First-principles data

Formula	Case	Theory	Remark	Result
silicon (100)-(2×1) surface in which every dimer carries one OH group and one hydrogen atom (OH always on the same side of the row)	RuO4 adsorbed, 1.18 nm² cell	HSE06-D3(BJ)//r2SCAN+rVV10	not checked against measurements; a lower, reacted state exists; an electron probably moves on adsorption	molecular adsorption energy (negative if bound) -0.90 eV
clean (111) facet of Cu	reaction Co(CO)3(NO) → Co(CO)3* + NO* at a full inhibitor layer of butanethiol (bound by BuSH → C4H9S* + ½ H2; 6.1 per nm²), less one molecule per cell,, 1.48 nm² cell	r2SCAN+rVV10	not checked against measurements	reaction energy (from the separated reactants to the adsorbed products) 0.80 eV
bare TiN(100)	reaction [C8H18O3P]* + Ru(tmm)(CO)3 → [C8H18O3P]Ru(tmm)(CO)2* + CO (Ru(tmm)(CO)3 = tricarbonyl(trimethylenemethane)ruthenium) at a full inhibitor layer of octylphosphonic acid (bound by OctPO3H2 → PC8H18O3* + ½ H2; 5.0 per nm²), 1.78 nm² cell, gas at 10 Pa	transition-state theory on rev-vdW-DF2//r2SCAN+rVV10	not checked against measurements; from a constrained structure, not a true saddle; with estimated vibrations	Arrhenius activation energy of the reaction from the adsorbed state (250 °C) 4.57 eV; log10 of the rate constant of the reaction from the adsorbed state in s⁻¹ (250 °C) -32.8; log10 of the reaction probability per collision (250 °C) -48.5
hydroxylated m-ZrO2(-111) with 4.5 bridging OH/nm²	reaction [C6H5N]H* + Zr(NMe2)4 → [C6H5N]Zr(NMe2)3* + HNMe2 (Zr(NMe2)4 = tetrakis(dimethylamido)zirconium) at a full inhibitor layer of aniline (bound by aniline + OH* → C6H6N* + H2O; 2.3 per nm²), less one molecule per cell,, 1.33 nm² cell	r2SCAN+rVV10	-	reacting H-N distance at the transition state (shorter of two) 1.27 Å; reacting H-N distance at the transition state (longer of two) 1.37 Å; reacting Zr-N distance at the transition state (shorter of two) 2.33 Å; reacting Zr-N distance at the transition state (longer of two) 2.40 Å